DFT results

tsumgallite (GaO<sub>2</sub>H); r2SCAN shifted to the HSE06 gap; onset of direct absorption at 1 per μm 5.57 eV; calculated onset above band gap 0.11 eV; onset of direct absorption at 10 per μm 6.28 eV; direct absorption at 589 nm 0.00 per μm; efficiency of an ideal solar cell 0.5 μm thick by direct absorption 0.0 %
Mo<sub>2</sub>YLiO<sub>8</sub> (space group P-1); r2SCAN shifted to the HSE06 gap; onset of direct absorption at 1 per μm 4.78 eV; calculated onset above band gap 0.08 eV; onset of direct absorption at 10 per μm 5.03 eV; direct absorption at 589 nm 0.00 per μm; efficiency of an ideal solar cell 0.5 μm thick by direct absorption 0.0 %
RhKBr<sub>4</sub> (space group C2/c); r2SCAN+rVV10 shifted to the HSE06 gap; onset of direct absorption at 1 per μm 2.95 eV; calculated onset above band gap 0.10 eV; onset of direct absorption at 10 per μm 3.09 eV; direct absorption at 589 nm 0.00 per μm; efficiency of an ideal solar cell 0.5 μm thick by direct absorption 5.0 %
K<sub>4</sub>CsI<sub>5</sub> (space group Immm); r2SCAN shifted to the HSE06 gap + spin-orbit coupling; onset of direct absorption at 1 per μm 4.66 eV; calculated onset above band gap 0.03 eV; onset of direct absorption at 10 per μm 5.51 eV; direct absorption at 589 nm 0.00 per μm; efficiency of an ideal solar cell 0.5 μm thick by direct absorption 0.0 %
KSrTaS4 (space group P21/m); r2SCAN+rVV10 shifted to the HSE06 gap; onset of direct absorption at 1 per μm 3.71 eV; calculated onset above band gap 0.32 eV; onset of direct absorption at 10 per μm 3.87 eV; direct absorption at 589 nm 0.00 per μm; efficiency of an ideal solar cell 0.5 μm thick by direct absorption 0.6 %
CaAg2F12 (space group P-4m2); r2SCAN+rVV10 shifted to the HSE06 gap; onset of direct absorption at 1 per μm 3.09 eV; calculated onset above band gap 0.18 eV; onset of direct absorption at 10 per μm 3.31 eV; direct absorption at 589 nm 0.00 per μm; efficiency of an ideal solar cell 0.5 μm thick by direct absorption 3.8 %
C<sub>9</sub>H<sub>7</sub>BrO<sub>2</sub> (space group P1); r2SCAN+rVV10 shifted to the HSE06 gap; onset of direct absorption at 1 per μm 3.75 eV; calculated onset above band gap 0.13 eV; onset of direct absorption at 10 per μm 3.89 eV; direct absorption at 589 nm 0.00 per μm; efficiency of an ideal solar cell 0.5 μm thick by direct absorption 0.4 %
C<sub>15</sub>H<sub>13</sub>NO<sub>5</sub> (space group P1); r2SCAN+rVV10 shifted to the HSE06 gap; onset of direct absorption at 1 per μm 3.41 eV; calculated onset above band gap 0.19 eV; onset of direct absorption at 10 per μm 4.12 eV; direct absorption at 589 nm 0.00 per μm; efficiency of an ideal solar cell 0.5 μm thick by direct absorption 1.4 %
VAlO<sub>3</sub> (space group P2<sub>1</sub>/m); r2SCAN+U shifted to the HSE06 gap; onset of direct absorption at 1 per μm 3.58 eV; calculated onset above band gap 0.06 eV; onset of direct absorption at 10 per μm 5.18 eV; direct absorption at 589 nm 0.00 per μm; efficiency of an ideal solar cell 0.5 μm thick by direct absorption 0.8 %
C<sub>2</sub>H<sub>10</sub>N<sub>2</sub>O<sub>8</sub>P<sub>2</sub>Zn<sub>2</sub> (space group C2/c); r2SCAN+rVV10 shifted to the HSE06 gap; onset of direct absorption at 1 per μm 6.92 eV; calculated onset above band gap 0.60 eV; onset of direct absorption at 10 per μm 7.73 eV; direct absorption at 589 nm 0.00 per μm; efficiency of an ideal solar cell 0.5 μm thick by direct absorption 0.0 %
CrYBr<sub>6</sub> (space group C2); r2SCAN+U+rVV10 shifted to the HSE06 gap; onset of direct absorption at 1 per μm 3.29 eV; calculated onset above band gap 0.27 eV; onset of direct absorption at 10 per μm 3.43 eV; direct absorption at 589 nm 0.00 per μm; efficiency of an ideal solar cell 0.5 μm thick by direct absorption 2.2 %
In<sub>2</sub>Li<sub>2</sub>SiS<sub>6</sub> (space group Cc); r2SCAN shifted to the HSE06 gap; onset of direct absorption at 1 per μm 3.53 eV; calculated onset above band gap 0.27 eV; onset of direct absorption at 10 per μm 4.27 eV; direct absorption at 589 nm 0.00 per μm; efficiency of an ideal solar cell 0.5 μm thick by direct absorption 1.3 %